Calculated properties

FeLa2NaO6 (R-3), neutral La vacancy defect (VLa), 30-atom supercell, referenced to the pure elements by r2SCAN+rVV10 → formation energy 13.57 eV
Mo3TiTe8 (P-6m2), neutral Mo vacancy defect (VMo) (site 2 of 2), 36-atom supercell, referenced to the pure elements by mBEEF (remark: doubtful: it includes the strain energy of another functional's geometry) → formation energy 3.93 eV
ordered Zr0.5Ti0.5PtSi (P-4m2), neutral Pt-on-Ti antisite defect (PtTi), 48-atom supercell, referenced to the pure elements by vdW-DF-cx (remark: doubtful: it includes the strain energy of another functional's geometry) → formation energy 4.14 eV
SnCdPb3S5 (Cm), neutral Pb vacancy defect (VPb) (site 2 of 3), 30-atom supercell, referenced to the pure elements by DFT (PBEsol) → formation energy 1.41 eV
Al3Ga2In2Sb7 (Imm2), neutral Sb-on-In antisite defect (SbIn), 28-atom supercell, referenced to the pure elements by mBEEF (remark: doubtful: it includes the strain energy of another functional's geometry) → formation energy 1.66 eV
ordered In0.25Al0.75As0.25Sb0.75 (Pm), neutral Sb vacancy defect (VSb) (next to 2 Al and 2 In), 32-atom supercell, referenced to the pure elements by DFT (r2SCAN) (remark: doubtful) → formation energy 2.46 eV
ordered In0.625Ga0.375Te0.125Se0.875 (P3m1), neutral Te-on-Ga antisite defect (TeGa) (site 2 of 3), 48-atom supercell, referenced to the pure elements by r2SCAN+D3(BJ) → formation energy 2.52 eV
W2CaB6 (Immm), neutral interstitial N atom (N_i), 27-atom supercell, referenced to the pure elements by PET-MAD-S 1.6 (machine-learned potential) → formation energy 1.54 eV
GaNi4Zr (F-43m), neutral Ni vacancy defect (VNi), 24-atom supercell, referenced to the pure elements by r2SCAN-L → formation energy 1.24 eV
ordered In0.4Ga0.6P (I-4m2), neutral Ga vacancy defect (VGa) (site 2 of 2), 30-atom supercell, referenced to the pure elements by r2SCAN+rVV10 → formation energy 4.84 eV
Ge3Si2 (I-4m2), neutral Ge vacancy (site 4 of 4), 30-atom cell, Ge-rich by DFT-LDA (remark: doubtful: it includes the strain energy of another functional's geometry) → formation energy 3.56 eV
La2CoCrO6 (R-3), neutral Cr vacancy, 40-atom cell, from the pure elements by hybrid DFT (HSE06) (remark: doubtful: it includes the strain energy of another functional's geometry) → formation energy 8.71 eV
PtRh4Ru5 (Pm), neutral Ru vacancy defect (VRu) (site 4 of 5), 40-atom supercell, referenced to the pure elements by SevenNet-l3i5 (machine-learned potential) → formation energy 1.13 eV
Y5CS5 (P-1), neutral Y vacancy defect (VY) (site 2 of 3), 33-atom supercell, referenced to the pure elements by DFT (PBEsol) → formation energy 4.49 eV
CuPt3Ca2 (R-3m), neutral Ca-on-Pt antisite defect (CaPt), 24-atom supercell, referenced to the pure elements by TM (remark: doubtful: it includes the strain energy of another functional's geometry) → formation energy 2.27 eV
TiHf2SSe5 (P3m1), neutral Hf vacancy defect (VHf) (next to 3 S and 3 Se), 36-atom supercell, referenced to the pure elements by rVV10 (remark: doubtful: the cell, or its vacuum, may be too small for this result) → formation energy 6.06 eV